First-principles data

B3LYP run on monoclinic Ba6Se3TeS2 in C2/m, ε_biax = -3% in the (001) plane finished: calculated Eg = 2.94 eV
SevenNet-l3i5 (machine-learned potential) run on rhombohedral CoPtF6 in R-3, ε_biax = +1.6% in the (10-10) plane (remark: without LO-TO splitting) finished: highest Γ-point phonon frequency = 568 cm⁻¹
M08-SO run on wurtzite-stannite Cu2CdSiSe4, uniaxially strained by +3% along [010], zero transverse strain finished: calculated Eg^dir = 3.636 eV
DFT-HSE06 run on rhombohedral ordered In0.5Al0.5Sb0.125As0.875 in R3m finished: calculated Eg = 0.26 eV
DFT-PBEsol run on tetragonal CaPbO2S in P4mm finished: V/N = 18.4 Å^3/atom
PET-OMAD-S (machine-learned potential) run on tetragonal Tl2Ga2AlAs5 in I-4m2 (remark: without LO-TO splitting) finished: highest Γ-point phonon frequency = 344 cm⁻¹
WC run on tetragonal ordered Sc0.5Al0.5N in P-4m2, ε_biax = +2% in the (001) plane finished: calculated Eg = 2.04 eV
RPA@r²SCAN run on monoclinic HfTeS4 in C2/m finished: E_f = -0.89 eV per atom
AM05 run on trigonal Mg3Mn3Se4Te2 in P3m1, keeping the Mg3Zn3Se4Te2 lattice finished: average DOS within approximately ±0.4 eV of the Fermi level = 0.352 states/eV per atom, DOS spin polarization near EF = -78.10 %, highest spin magnetic moment among all atomic sites = 4.303 μ_B
DFT-PBEsol run on tetragonal AuAg2In in I-4m2 finished: E_f = -0.12 eV per atom
DFT-HSE06 run on trigonal Nb2TiSiC4 in P3m1, [11-20] axis strained uniaxially by +2.4% finished: calculated Eg = 0.00 eV
DFT-HSE06 run on LaMn2Sb2 in P-3m1 finished: average DOS within approximately ±0.2 eV of the Fermi level = 0.410 states/eV per atom, highest spin magnetic moment among all atomic sites = 4.395 μ_B